[r²SCAN] InNiMg (I4mm), constrained to the MgPtIn lattice: computed electronic band gap = 0.00 eV
[SCAN0] Ga₂In₂S₅Se (C2), uniaxial ε_[100] = -4.5%, ε_⊥ = 0: computed electronic band gap = 2.27 eV
[HSE] Tl₃TeCl (C2/m): computed electronic band gap = 0.87 eV
[r²SCAN] Ti2Pt2GeSi (R3m), -1% biaxial strain in the (0001) plane: computed electronic band gap = 1.04 eV
[HSE] Zn₃CdTeSSe₂ (Amm2): computed electronic band gap = 0.97 eV
[GLLB-SC] GaBNAs (P-6m2), -1% isotropic strain within the (0001) plane: computed electronic band gap = 0.57 eV
[HSE] CuPtAsS₂ (Cmc2₁) (remark: doubtful): computed electronic band gap = 0.57 eV
[HSE] AgLaMgNa (F-43m): computed electronic band gap = 0.00 eV
[HISS+SOC] β-gold monoselenide (C2/m), +1% uniaxial strain parallel to [001] (remark: doubtful): computed electronic band gap = 0.44 eV [experimental value: unstrained AuSe (α, C2/m): band gap 0.6 eV (bulk)]
[HSEsol] WVRu6 (P-6m2): computed electronic band gap = 0.00 eV
[ωB97X] Na₄K₂Rb₂SeS₃ (I4mm): computed electronic band gap = 7.65 eV
[GGA-PBEsol] VTiC₂ (P3m1), constrained to the TiSiC₂ lattice: computed electronic band gap = 0.00 eV